First-principles data

gaseous RuF2Cl⁻, quintet, anion of: chlorodifluororuthenium
functional: B2GP-PLYP-D3(BJ)//ωB97X-D3(BJ)
electronic energy difference (triplet minus quintet): 0.35 eV

gaseous CoCl2(OH2)⁺, quintet, cation of: aquadichlorocobalt
functional: B2GP-PLYP-D3(BJ)//ωB97X-D3(BJ)
remark: the triplet is spin-contaminated, so the true gap may differ much
electronic energy difference (triplet minus quintet): 0.56 eV

gaseous NiO2, name: nickel dioxide
functional: ωB97M-V//ωB97X-D3(BJ)
remark: the triplet is spin-contaminated, so the true gap may differ much; a ground state's spin is unsure
electronic energy difference (triplet minus quintet): 0.03 eV

gaseous RuCp⁻, quintet, anion of: (cyclopentadienyl)ruthenium
functional: r²SCAN-D4//ωB97X-D3(BJ)
remark: a ground state's spin is unsure
electronic energy difference (triplet minus quintet): 0.07 eV

gaseous V(NMe2)2⁻, quintet, anion of: bis(dimethylamido)vanadium
functional: r²SCAN-D4//ωB97X-D3(BJ)
remark: the triplet is spin-contaminated, so the true gap may differ much; a ground state's spin is unsure
electronic energy difference (triplet minus quintet): 0.16 eV

gaseous W(CO)(NH3), name: ammine(carbonyl)tungsten
functional: B2GP-PLYP-D3(BJ)//ωB97X-D3(BJ)
remark: the triplet is spin-contaminated, so the true gap may differ much
electronic energy difference (triplet minus quintet): 0.39 eV

gaseous RuFCl2⁻, quintet, anion of: dichlorofluororuthenium
functional: B2GP-PLYP-D3(BJ)//ωB97X-D3(BJ)
electronic energy difference (triplet minus quintet): 0.55 eV

gaseous CoCl2(NCMe)⁺, quintet, cation of: (acetonitrile)dichlorocobalt
functional: PBE0-D3(BJ)//ωB97X-D3(BJ)
remark: the triplet is spin-contaminated, so the true gap may differ much
electronic energy difference (triplet minus quintet): 0.50 eV

gaseous Ru(OMe)2, name: dimethoxoruthenium
functional: B2GP-PLYP-D3(BJ)//ωB97X-D3(BJ)
electronic energy difference (triplet minus quintet): 0.43 eV

gaseous FeCp(CO)⁺, quintet, cation of: carbonyl(cyclopentadienyl)iron
functional: r²SCAN-D4//ωB97X-D3(BJ)
remark: a ground state's spin is unsure
electronic energy difference (triplet minus quintet): -0.03 eV

gaseous OsI3⁻, quintet, anion of: osmium triiodide
functional: B2GP-PLYP-D3(BJ)//ωB97X-D3(BJ)
electronic energy difference (triplet minus quintet): 0.42 eV

gaseous MoCl(OMe), name: chloro(methoxo)molybdenum
functional: PBE0-D3(BJ)//ωB97X-D3(BJ)
electronic energy difference (triplet minus quintet): 0.76 eV

gaseous Mo(OH)2, name: dihydroxomolybdenum
functional: ωB97M-V//ωB97X-D3(BJ)
electronic energy difference (triplet minus quintet): 0.27 eV

gaseous CoCl2(AsH3)⁺, quintet, cation of: (arsine)dichlorocobalt
functional: r²SCAN-D4//ωB97X-D3(BJ)
remark: the triplet is spin-contaminated, so the true gap may differ much; a ground state's spin is unsure
electronic energy difference (triplet minus quintet): 0.16 eV

gaseous OsF3⁻, quintet, anion of: osmium trifluoride
functional: PBE0-D3(BJ)//ωB97X-D3(BJ)
electronic energy difference (triplet minus quintet): 0.30 eV

gaseous RuOI⁻, quintet, anion of: iodooxoruthenium
functional: r²SCAN-D4//ωB97X-D3(BJ)
electronic energy difference (triplet minus quintet): 0.42 eV

gaseous W(PF3), name: (trifluorophosphine)tungsten
functional: B2GP-PLYP-D3(BJ)//ωB97X-D3(BJ)
remark: the triplet is spin-contaminated, so the true gap may differ much; a ground state's spin is unsure
electronic energy difference (triplet minus quintet): 0.22 eV

gaseous Mo(EtCp)H2⁻, quintet, anion of: (ethylcyclopentadienyl)dihydridomolybdenum
functional: r²SCAN-D4//ωB97X-D3(BJ)
remark: a ground state's spin is unsure
electronic energy difference (triplet minus quintet): 0.20 eV

gaseous CoCl2(NH2), name: amidodichlorocobalt
functional: ωB97M-V//ωB97X-D3(BJ)
remark: the triplet is spin-contaminated, so the true gap may differ much
electronic energy difference (triplet minus quintet): 0.24 eV

gaseous FeH2(CO), name: carbonyldihydridoiron
functional: B2GP-PLYP-D3(BJ)//ωB97X-D3(BJ)
remark: a ground state's spin is unsure
electronic energy difference (triplet minus quintet): -0.03 eV

gaseous RuI3⁻, quintet, anion of: ruthenium triiodide
functional: r²SCAN-D4//ωB97X-D3(BJ)
electronic energy difference (triplet minus quintet): 0.63 eV

gaseous CoCl2(NH3)⁺, quintet, cation of: amminedichlorocobalt
functional: r²SCAN-D4//ωB97X-D3(BJ)
remark: the triplet is spin-contaminated, so the true gap may differ much
electronic energy difference (triplet minus quintet): 1.04 eV

gaseous Nb(NH2), name: amidoniobium
functional: PBE0-D3(BJ)//ωB97X-D3(BJ)
remark: the triplet is spin-contaminated, so the true gap may differ much
electronic energy difference (triplet minus quintet): 0.59 eV

gaseous WH2Cl⁻, quintet, anion of: chlorodihydridotungsten
functional: PBE0-D3(BJ)//ωB97X-D3(BJ)
electronic energy difference (triplet minus quintet): 0.66 eV

gaseous WI2, name: tungsten diiodide
functional: PBE0-D3(BJ)//ωB97X-D3(BJ)
electronic energy difference (triplet minus quintet): 0.76 eV

gaseous RuOBr⁻, quintet, anion of: bromooxoruthenium
functional: PBE0-D3(BJ)//ωB97X-D3(BJ)
electronic energy difference (triplet minus quintet): 0.45 eV

gaseous Ru(OAc)⁻, quintet, anion of: (acetato)ruthenium
functional: r²SCAN-D4//ωB97X-D3(BJ)
remark: the triplet is spin-contaminated, so the true gap may differ much
electronic energy difference (triplet minus quintet): 0.45 eV

gaseous VCl2⁻, quintet, anion of: vanadium dichloride
functional: ωB97M-V//ωB97X-D3(BJ)
electronic energy difference (triplet minus quintet): 0.19 eV

gaseous NiF3⁺, quintet, cation of: nickel trifluoride
functional: B2GP-PLYP-D3(BJ)//ωB97X-D3(BJ)
remark: the triplet is spin-contaminated, so the true gap may differ much; a ground state's spin is unsure
electronic energy difference (triplet minus quintet): -0.13 eV

gaseous MoO, name: molybdenum monoxide
functional: PBE0-D3(BJ)//ωB97X-D3(BJ)
remark: the triplet is spin-contaminated, so the true gap may differ much
electronic energy difference (triplet minus quintet): 0.47 eV

gaseous MoF3⁻, quintet, anion of: molybdenum trifluoride
functional: ωB97M-V//ωB97X-D3(BJ)
remark: a ground state's spin is unsure
electronic energy difference (triplet minus quintet): 0.05 eV

gaseous FeCl(CO)3⁺, quintet, cation of: tricarbonylchloroiron
functional: PBE0-D3(BJ)//ωB97X-D3(BJ)
electronic energy difference (triplet minus quintet): 0.39 eV